Simulation summary

wurtzite SiGe [P63mc], -2.25% uniaxial strain along [1-100] / r2SCAN / lowest zone-centre optic mode frequency (negative when imaginary): 75.55 cm⁻¹
L12-ordered Fe3Pt, pressure: 3 GPa / PBE / lowest zone-centre optic mode frequency (negative when imaginary): 133.1 cm⁻¹
Cr1 N1 [P6_3/mmc, #194], lattice fixed to that of WN / PET-OMat-S (machine-learned potential) / lowest zone-centre optic mode frequency (negative when imaginary): -463.0 cm⁻¹
ordered In0.5Al0.5P0.5As0.5 [Pmn2_1, #31] / PET-OMat-S (machine-learned potential) / lowest zone-centre optic mode frequency (negative when imaginary): 38.92 cm⁻¹
Ge2 Si1 Ta1 [P-4m2, #115] / PBEsol / lowest zone-centre optic mode frequency (negative when imaginary): -31.44 cm⁻¹
ordered RbBa1.5Sr1.5 [R3m, #160] / SevenNet-0 (machine-learned potential) / lowest zone-centre optic mode frequency (negative when imaginary): 39.02 cm⁻¹
ordered Ge0.125Si0.875C [R3m, #160] / SevenNet-0 (machine-learned potential) / lowest zone-centre optic mode frequency (negative when imaginary): 80.44 cm⁻¹
InGaO3 [R3c] / MACE-MPA-0 (machine-learned potential) / lowest zone-centre optic mode frequency (negative when imaginary): 127.3 cm⁻¹
AlIn3NSb3 [R3m] / LDA / lowest zone-centre optic mode frequency (negative when imaginary): 38.43 cm⁻¹
O2 Sc2 Te1 [I4/mmm, #139] / PBE / lowest zone-centre optic mode frequency (negative when imaginary): 49.72 cm⁻¹
Co1 H5 Li1 Sc1 [P4/nmm, #129], -1.5% equibiaxial strain in (001) / PBE / lowest zone-centre optic mode frequency (negative when imaginary): 153.3 cm⁻¹
Be [P6_3/mmc, #194] / PBEsol / lowest zone-centre optic mode frequency (negative when imaginary): 473.3 cm⁻¹
Al2 As1 B2 N2 P1 [P-6m2, #187], sheared by +1.2% between the [11-20] and [0001] axes / PBE+D3(BJ) / lowest zone-centre optic mode frequency (negative when imaginary): -101.1 cm⁻¹
zinc-blende AlAs, -3% equibiaxial strain in (001) / r2SCAN / lowest zone-centre optic mode frequency (negative when imaginary): 368.4 cm⁻¹
gamma-GaSe [R3m, #160], +2.4% equibiaxial strain in (0001) / PET-OMAD-S+D3(BJ) (machine-learned potential) / lowest zone-centre optic mode frequency (negative when imaginary): 55.58 cm⁻¹
C1 Ta1 [P-6m2, #187], lattice fixed to that of WC / PET-MAD-S 1.6 (machine-learned potential) / lowest zone-centre optic mode frequency (negative when imaginary): 476.7 cm⁻¹
2H-AuAlO2 [P6_3/mmc, #194] / PBE / lowest zone-centre optic mode frequency (negative when imaginary): 57.29 cm⁻¹
GeSi3 [R3m], +4.5% biaxial strain in the (0001) plane / GFN1-xTB (tight binding) / lowest zone-centre optic mode frequency (negative when imaginary): 79.58 cm⁻¹
Bi2 Cd1 O6 [P4_2/mnm, #136] / MACE-MPA-0 (machine-learned potential) / lowest zone-centre optic mode frequency (negative when imaginary): 59.50 cm⁻¹
Al3 Sn3 Zr10 [P-62m, #189] / SevenNet-0 (machine-learned potential) / lowest zone-centre optic mode frequency (negative when imaginary): 50.63 cm⁻¹